Calculated properties

According to r2SCAN meta-GGA, a-HfO$_2$ in contact with Si$_3$Ge (remark: a learned potential made the glass; this method failed its lab check) has a density of the insulating layer of 8.912 g/cm³ and an insulator's high-frequency relative permittivity ε$_∞$ of 4.128.

According to r2SCAN meta-GGA, a-Si$_{0.6}$Zr$_{0.4}$O$_2$ in contact with GaAs (remark: a learned potential made the glass; this method failed its lab check) has a density of the insulating layer of 3.211 g/cm³ and an insulator's high-frequency relative permittivity ε$_∞$ of 2.837.

At the r2SCAN meta-GGA level, a-Si$_{0.9}$Dy$_{0.1}$O$_{1.19}$N$_{0.51}$ in contact with 4H-SiC (remark: a learned potential made the glass) shows a density of the insulating layer of 2.982 g/cm³ and an insulator's high-frequency relative permittivity ε$_∞$ of 2.707.

At the r2SCAN meta-GGA level, amorphous Ge0.7Si0.3O1.71N0.19 on 4H-SiC (remark: a learned potential made the glass) shows a density of the insulating layer of 3.362 g/cm³ and an insulator's high-frequency relative permittivity ε$_∞$ of 2.648.

At the r2SCAN meta-GGA level, a-Pr$_2$Zr$_2$O$_7$ in contact with 4H-SiC (remark: a learned potential made the glass) shows a density of the insulating layer of 5.967 g/cm³ and an insulator's high-frequency relative permittivity ε$_∞$ of 4.306.

According to r2SCAN meta-GGA, a-Al$_{0.5}$Si$_{0.5}$O$_{0.7}$N$_{0.7}$ in contact with Si (remark: a learned potential made the glass; this method failed its lab check) has a density of the insulating layer of 2.599 g/cm³ and an insulator's high-frequency relative permittivity ε$_∞$ of 3.024.

According to r2SCAN meta-GGA, a-LuTbO$_3$ in contact with GaN (remark: a learned potential made the glass) has a density of the insulating layer of 8.534 g/cm³ and an insulator's high-frequency relative permittivity ε$_∞$ of 3.745.

At the r2SCAN meta-GGA level, a-Ti$_{0.6}$Nb$_{0.4}$O$_{2.2}$ in contact with GaN (remark: a learned potential made the glass) shows a density of the insulating layer of 3.293 g/cm³ and an insulator's high-frequency relative permittivity ε$_∞$ of 4.030.

According to r2SCAN meta-GGA, a-Mg$_{0.7}$Al$_{0.3}$O$_{1.15}$ in contact with ML MoS$_2$ (remark: a learned potential made the glass; this method failed its lab check) has a density of the insulating layer of 2.891 g/cm³ and an insulator's high-frequency relative permittivity ε$_∞$ of 2.761.

At the r2SCAN meta-GGA level, amorphous Mg0.8Y0.2O1.1 on 4H-SiC (remark: a learned potential made the glass) shows a density of the insulating layer of 3.491 g/cm³ and an insulator's high-frequency relative permittivity ε$_∞$ of 3.137.

At the r2SCAN meta-GGA level, a-Hf$_{0.6}$Ta$_{0.4}$O$_{2.2}$ in contact with InP (remark: a learned potential made the glass; this method failed its lab check) shows a density of the insulating layer of 7.970 g/cm³ and an insulator's high-frequency relative permittivity ε$_∞$ of 3.970.

According to r2SCAN meta-GGA, a-SiO$_2$ in contact with Ga$_2$AsSb (remark: a learned potential made the glass; this method failed its lab check) has a density of the insulating layer of 2.308 g/cm³ and an insulator's high-frequency relative permittivity ε$_∞$ of 2.179.

At the r2SCAN meta-GGA level, a-Hf$_{0.6}$Al$_{0.4}$O$_{1.8}$ in contact with SiGe (remark: a learned potential made the glass; this method failed its lab check) shows a density of the insulating layer of 6.799 g/cm³ and an insulator's high-frequency relative permittivity ε$_∞$ of 3.499.

According to r2SCAN meta-GGA, a-Ta$_{0.6}$Si$_{0.4}$O$_{2.3}$ in contact with 4H-SiC (remark: a learned potential made the glass) has a density of the insulating layer of 5.042 g/cm³ and an insulator's high-frequency relative permittivity ε$_∞$ of 3.119.

According to r2SCAN meta-GGA, a-LaO$_{1.29}$N$_{0.14}$ in contact with InGaAs$_2$ (remark: a learned potential made the glass; this method failed its lab check) has a density of the insulating layer of 6.147 g/cm³ and an insulator's high-frequency relative permittivity ε$_∞$ of 4.568.

According to r2SCAN meta-GGA, a-GeO$_2$ in contact with 3C-SiC (remark: a learned potential made the glass; this method failed its lab check) has a density of the insulating layer of 3.559 g/cm³ and an insulator's high-frequency relative permittivity ε$_∞$ of 2.553.